DFT results

SiBr₂Cl adsorbed on C49 TiSi₂(021) with Si termination (a < c < b setting) | rev-vdW-DF2 (remark: this method missed its lab check; some starts fell apart, so it may be short-lived) | reaction energy of formation from gaseous HCl, SiH₄, HBr and H₂ -3.23 eV